SiH$_{2}$Cl$_{2}$(ads) → SiH$_{2}$Cl(ads) + Cl(ads) on Me-amd-precovered (3.2 nm⁻²) Co/Si-terminated CoSi(100), 1.56 nm² cell, Me-amd: N,N'-dimethylacetamidinate / harmonic transition-state theory on RPBE//rev-vdW-DF2 (remark: the layer rearranges into a lower form than its reference; the layer has a lower arrangement that the search missed) / log10 of the reverse reaction rate per site in s⁻¹ at unit coverages and 300 °C: -0.9
a shorted capacitor of tetragonal (P4mm) BaTiO3 (001) on SrO-ended SrRuO3(001) and under SrO-ended SrMoO3(001), 17 cation planes thick, ending in TiO2, cubic perovskite SrRuO3 and cubic perovskite SrMoO3 strained to fit the film, abrupt single-domain model, polarized away from the top interface, reached by spontaneous reversal from the opposite polarity / LDA on r2SCAN+rVV10 geometries (remark: not checked against measurements; sensitive to the k-mesh; sensitive to spin; a band edge is near the Fermi level in r2SCAN+rVV10, so carriers may spill into the film) / E$_{⊥}$ in the film (normal to the film plane, negative if opposing P): -0.8 MV/cm
CaF$_{2}$ (Fm-3m), C on the F site / DD-RSH-CAM / no-phonon line energy for electron trapping by the defect in charge state +3: 6.83 eV / Franck–Condon shift for electron capture at charge +3: 5.28 eV / average vibrational quantum for electron capture by a centre of charge +3: 9 meV / Huang–Rhys factor S (lower bound, electron capture, q = +3): 603.0 / classical electron capture barrier ΔE$_{b}$ (initial charge +3): 0.11 eV / emission peak energy for radiative electron capture in charge state +3: 1.54 eV
interphase-boundary diffusion of Co along coincidence-matched Ru(0001)/Ti-terminated TiN(111), surface cell ratio 16:13, misorientation 13.9°, ε1 = 0.3% and ε2 = 0.3% in TiN / r2SCAN (remark: this method missed its lab check; an idealized interface) / Co_Ru–V_Ru pair migration barrier along [2-1-10]: 2.46 eV / Co_Ru–V_Ru pair migration barrier along [01-10]: 2.46 eV / diffusion barrier of the Co interstitial or interstitialcy along [2-1-10]: 1.94 eV / diffusion barrier of the Co interstitial or interstitialcy along [01-10]: 1.94 eV
amorphous oxide of In and Ga in the atomic ratio 2:1, O atom (bonded to 3 In and 1 Ga; 3.67 Å from the defect) at an O vacancy holding one H (charge +1; as H on metal; the missing O was bonded to 4 In; nearest metals In at 2.2 Å, In at 2.2 Å, In at 2.4 Å, In at 2.6 Å and In at 3.6 Å) / HSE06 on r2SCAN geometries (remark: such values missed their lab check; a learned potential made the glass) / ¹⁷O QCC (C_Q): -1.37 MHz
amorphous indium gallium zinc oxide with an atomic ratio of In:Ga:Zn = 3:1:1, O atom (bonded to 3 In; 2.83 Å from the defect) at an O vacancy (charge 0; the missing O was bonded to 2 In and 1 Ga; nearest metals In at 1.4 Å, Ga at 1.8 Å, In at 2.9 Å, In at 3.3 Å and Zn at 3.5 Å) / LAK on r2SCAN geometries (remark: such values missed their lab check; a learned potential made the glass; includes a lasting rearrangement of the glass) / ¹⁷O QCC (C_Q): 3.05 MHz
2H-WSe$_{2}$, N on the Se site complexed with Re on the W site, 2H polytype, at the measured lattice, charge 0, atom: Re with 1 N at 2.03 Å and 5 Se at 2.51 to 2.53 Å, part of the defect / r2SCAN ΔSCF (remark: such values missed their lab check, which had only other elements; the frozen core may make Re's shifts too large) / Re 4f binding energy minus that of rhenium substituting for tungsten in charge state +1: -0.24 eV / initial-state component of the Re 4f XPS chemical shift, referenced to rhenium substituting for tungsten in the +1 charge state: -0.26 eV / final-state relaxation contribution to the Re 4f BE shift (reference: Re on the W sublattice at charge +1): 0.02 eV
CH$_{2}$CHCHC* → CHCHCHC* + H*, Al/Cu-terminated θ-CuAl$_{2}$(101) / rev-vdW-DF2 (remark: this method missed its lab check; the surface itself rearranges) / E$_{a}$ from the adsorbed reactant: 1.06 eV
the aqueous cleavage of the Si-N bond of SiF3-NHSiH3 (a cluster model of silicon nitride) by HF, 6 further explicit waters, etchant at 1 mol/L, associative path / B3LYP-D4/C-PCM (remark: this method missed its lab check; ωB97M-V's Si-N barriers are far below those from measured etch rates) / Gibbs free energy increase at 25 °C between the two points that define the ωB97M-V barrier: 36.7 kJ/mol
otherwise uncovered (110) surface of GaAs, reaction H2(g) + Cl* → H* + HCl(g) (exchange with a surface group; the molecule's H atom bonds to the surface group's Cl atom, and the rest of the molecule stays on the surface) at a surface Ga atom, H adsorbed on a neighbouring As atom, 1.35 nm² slab cell / RPBE//r2SCAN+rVV10 (remark: not checked against measurements) / binding energy before reaction (negative if bound): 0.06 eV / E$_{rxn}$ (separated products vs. separated reactants): 0.89 eV
carbon on the oxygen site with added hydrogen near the interface of a-Al$_{2}$O$_{3}$ on a-InGa$_{3}$Zn$_{2}$O$_{8}$, depth in a-InGa$_{3}$Zn$_{2}$O$_{8}$ = 5.9 Å, relative to interface 1 / HISS (remark: one site in one model; the glass itself may hold the carrier; the passivant doesn't stay bonded at the defect; includes a wider rearrangement of the stack; an unsure charge correction; its depth differs with its charge; the same calculation in HSE06 missed its lab check) / thermodynamic transition level ε(+7/+5) relative to the valence band maximum of amorphous InGa$_{3}$Zn$_{2}$O$_{8}$: 3.58 eV
crystalline InGaZnO$_{4}$ (R3m) containing 7.7×10²⁰ cm⁻³ of substitutional I on 1.56% of the O positions, separate Ga and Zn layers, neutral dopants (periodic supercell), site neighbored by 1 Ga and 3 Zn, pristine r2SCAN lattice, spin-orbit coupling excluded / LAK on r2SCAN geometries (remark: not checked against measurements) / penetration of the Fermi level into the conduction band: 0.988 eV
free-standing ZrO$_{2}$ slab (parent phase: antipolar orthorhombic Pbca, orientation: (100), cation layers: 6), indexing cell: 10.1 × 5.3 × 5.1 Å, adsorbate: O (as peroxide), coverage per face: 2 O per 27 Å² cell / r2SCAN+rVV10 (remark: not checked against measurements; the bare film is only metastable) / oxygen adsorption energy E$_{ads}$ per adatom in the peroxo configuration, with respect to the clean film and O$_{2}$ (exothermic if negative): 0.090 eV / change in ionization potential relative to the bare film (from the bulk VBM, averaged over both surfaces): 1.66 eV
β-Si$_{3}$N$_{4}$, Tc on the Si site, charge +1, spin 1, about Cs symmetry, nucleus: Tc with 4 N at 1.83 to 1.92 Å, part of the defect and with the most spin / PBEsol on HSE06 geometries / net unpaired spin inside the atomic Voronoi polyhedron: 1.241 electrons
zinc-blende SiGe (F-43m), interstitial Mn, an ordered alloy, in the lowest form on its migration path / r2SCAN (remark: not checked against measurements) / defect relaxation volume for q = 0: 5.0 Å^3
lone N ad-atom directly on NiAl(110), with no layer in between / RPBE (remark: not checked against measurements) / adatom binding energy relative to the free atom (negative = bound): -4.883 eV